First-principles data

Task: estimate the HSE06 on r2SCAN+rVV10 geometries result for a vacuum-separated Hf0.5Zr0.5O2 (100) slab containing 6 cation planes and constructed from the nonpolar orthorhombic structure (space group Pbcn) (indexed on a 4.9 × 5.7 × 5.2 Å cell, Hf and Zr in alternate planes, bare) (remark: not checked against measurements; the k-mesh can miss a band edge).
Answer: electron affinity (from the bulk band edge, mean of both faces) 2.38 eV

Task: estimate the one-shot HSE06 on r2SCAN+rVV10 orbitals and geometries result for a free-standing (111) film of 5 cation layers cut from polar orthorhombic (Pca21) HfO2 (polar axis c, with 2 × (OH⁻ added on the positive face and H⁺ added on the negative face) per 45 Å² cell) (remark: not checked against measurements; sensitive to the arrangement of H; the k-mesh can miss a band edge).
Answer: electron affinity (from the bulk band edge, polarization's positive face) 0.15 eV and electron affinity (from the bulk band edge, polarization's negative face) 0.08 eV

Q: What does one-shot HSE06 on r2SCAN+rVV10 orbitals and geometries give for a substrate-free ZrO2 film 6 cation layers thick, cut parallel to the (001) plane of the monoclinic P21/c crystal (at +1.5% biaxial strain, bare) (remark: not checked against measurements; the k-mesh can miss a band edge)?
A: The electron affinity (from the bulk band edge, mean of both faces) is 2.96 eV.

Task: estimate the r2SCAN+rVV10 result for a free-standing (101) film of 3 cation layers cut from anatase (I41/amd) TiO2 (bare) (remark: not checked against measurements; the k-mesh can miss a band edge).
Answer: electron affinity (from the bulk band edge, mean of both faces) 5.21 eV

Task: estimate the r2SCAN+rVV10 result for a free-standing wurtzite (P6_3mc) AlN(11-20) slab with 10 cation layers (at +2% biaxial strain, bare) (remark: not checked against measurements; the k-mesh can miss a band edge).
Answer: electron affinity (from the bulk band edge, mean of both faces) 1.62 eV

Q: What does r2SCAN+rVV10 give for a free-standing (111) film of 5 cation layers cut from cubic (fluorite, Fm-3m) CeO2 (with 3 H2O taken up on each face per 51 Å² cell) (remark: not checked against measurements; sensitive to the arrangement of H; the k-mesh can miss a band edge)?
A: The electron affinity (from the bulk band edge, face with the higher vacuum level) is 4.44 eV and the electron affinity (from the bulk band edge, face with the lower vacuum level) is 4.02 eV.

Q: What does r2SCAN+rVV10 give for a free-standing wurtzite (P6_3mc) ZnO(10-10) slab with 3 cation layers (bare) (remark: not checked against measurements; the k-mesh can miss a band edge)?
A: The electron affinity (from the bulk band edge, mean of both faces) is 5.20 eV.

Q: What does r2SCAN+rVV10 give for a (100)-cut slab of θ-Al2O3 (C2/m) with 6 cationic layers and vacuum on both sides (indexed on a 11.8 × 2.9 × 5.6 Å cell, 2×1 cell, with 1 H2O taken up on each face per 33 Å² cell) (remark: not checked against measurements; sensitive to the arrangement of H; the k-mesh can miss a band edge)?
A: The electron affinity (from the bulk band edge, mean of both faces) is 0.21 eV.

Task: estimate the one-shot HSE06 on r2SCAN+rVV10 orbitals and geometries result for a β-Ga2O3 film (C2/m phase, (-201) orientation, free-standing, 6 cation layers) (indexed on a 12.2 × 3.0 × 5.8 Å cell, 2×1 cell, with 1 NH3 taken up on each face per 45 Å² cell) (remark: not checked against measurements; sensitive to the arrangement of H; the k-mesh can miss a band edge).
Answer: electron affinity (from the bulk band edge, face with the higher vacuum level) 2.14 eV and electron affinity (from the bulk band edge, face with the lower vacuum level) 2.09 eV

Task: estimate the r2SCAN+rVV10 result for the 8-cation-layer free-standing (100) slab of NaCl-type GaN (Fm-3m) (bare) (remark: not checked against measurements; the k-mesh can miss a band edge).
Answer: electron affinity (from the bulk band edge, mean of both faces) 3.77 eV